Computed values

strontium bismuth antimonide (Sr4BiSb) [Cmmm, No. 65] by rev-vdW-DF2 (remark: doubtful: it includes the strain energy of another functional's geometry) -> formation energy -0.86 eV/atom
SrAg2As2 [P4/nmm] by GGA-PBEsol -> formation energy -0.46 eV/atom
WTiSe2Te2 [P3m1, No. 156] by rev-vdW-DF2 -> formation energy -0.54 eV/atom
strontium titanium niobium oxide (Sr2TiNbO6) [P4/mmm, No. 123] by GGA-PBE -> formation energy -3.00 eV/atom
gamma-Ge3N4 [Fd-3m] by GGA-PBE (remark: doubtful: it includes the strain energy of another functional's geometry) -> formation energy 0.11 eV/atom [experiment: Ge3N4 (phase not stated): formation enthalpy -65.27 kJ/mol (298 K)]
cubic SrZrO3 by SevenNet-l3i5+D3(BJ) (machine-learned potential) -> formation energy -3.27 eV/atom [experiment: SrZrO3 (Pnma): formation enthalpy -1778.2 kJ/mol (298 K)]
indium gallium aluminum nitride (In3Ga2AlN6) [P3m1, No. 156] by PET-MAD-S 1.6 (machine-learned potential) -> formation energy -0.47 eV/atom
InBNSb [R3m, No. 160] by r2SCAN meta-GGA (remark: doubtful: it includes the strain energy of another functional's geometry) -> formation energy 0.03 eV/atom